Crystal, Symmetry, Case, Functional, Remark, Result
TiSn2, Fddd, "(010) surface, 7.3 Å film", r2SCAN, -, density of states within about 0.2 eV of the Fermi level 0.648 states/eV per atom
SrRh2Sn2, I4/mmm, "(100) surface, 8.8 Å film", rev-vdW-DF2, -, density of states within about 0.2 eV of the Fermi level 0.530 states/eV per atom
Sc3AsTe, P21/m, -, PBEsol, -, density of states within about 0.2 eV of the Fermi level 0.842 states/eV per atom
Mg2Ag3In (10-10), P-3m1, film 16.2 angstroms in thickness, vdW-DF3-opt1, -, density of states within about 0.2 eV of the Fermi level 0.319 states/eV per atom
Ti3TaNb2Ru6, P-3m1, "(10-10) surface, 11.4 Å film", HISS, -, density of states within about 0.2 eV of the Fermi level 0.466 states/eV per atom
GaGe2Sb (110), I-42d, film 6.3 angstroms in thickness, r2SCAN, doubtful, density of states within about 0.2 eV of the Fermi level 0.244 states/eV per atom
NaCl-type thorium nitride (001), -, film 15.4 angstroms in thickness, PBEsol, -, density of states within about 0.2 eV of the Fermi level 0.459 states/eV per atom
Ta3Ge2, P4/mbm, -, HSE03, -, density of states within about 0.2 eV of the Fermi level 0.454 states/eV per atom
Zr2Mo2C3, R3m, -, r2SCAN+SOC, -, density of states within about 0.2 eV of the Fermi level 0.574 states/eV per atom
L21 Ni2MnSn (110), -, film 8.4 angstroms in thickness, r2SCAN, -, density of states within about 0.2 eV of the Fermi level 0.590 states/eV per atom; spin polarisation near the Fermi level -23.33 %; largest spin moment on one atom 4.061 μB
Ru3Al2B2 (100), Cmmm, film 6.0 angstroms in thickness, PBEsol, -, density of states within about 0.2 eV of the Fermi level 0.502 states/eV per atom
Pd5Au, C2/m, -, r2SCAN, -, density of states within about 0.2 eV of the Fermi level 1.713 states/eV per atom